Within LDA, Ta5S8 (space group C2/m) (at 4.5 GPa) is found to have a DOS near EF (about ±0.4 eV) of 0.350 states/eV per atom.

Mg₂Cd₅S₇ (space group R3m, rhombohedral) was studied in HSE06, where its calculated min. direct gap equals 2.511 eV.

Within rev-vdW-DF2, PbSi₆C₃ (space group R3m, rhombohedral) is found to have a DOS near EF (about ±0.2 eV) of 0.157 states/eV per atom.

Within PBEsol, PdNiIn₄ (space group P4/mmm, tetragonal) is found to have a lowest Γ-point phonon frequency excluding acoustic modes (imaginary reported as negative) of 81.82 cm⁻¹.

Within PBEsol+SOC, Li₃NpS₄ (space group Pmmm, orthorhombic) is found to have a DOS near EF (about ±0.4 eV) of 0.748 states/eV per atom, a max. atomic spin moment ms of 2.184 Bohr magnetons, a largest absolute orbital contribution to an atom's magnetic moment of 2.839 Bohr magnetons and an E − E(Fmmm ordering) of 97.91 meV/atom.

Within rVV10, C₁₀H₈Br₂F₂Sb₂Pt (space group P1̄, triclinic) is found to have a V/N of 13.6 Å³ per atom.

silver tetracyanoborate (AgBC₄N₄) (space group P4̄3m, cubic) was studied in vdW-DF-cx, where its calculated E_gap equals 4.12 eV.

W₂Nb₃Ni (space group Pmmm, orthorhombic) (constrained to the W₂Mo₃Ni lattice) was studied in PBEsol, where its DOS near EF (about ±0.2 eV) equals 0.867 states/eV per atom.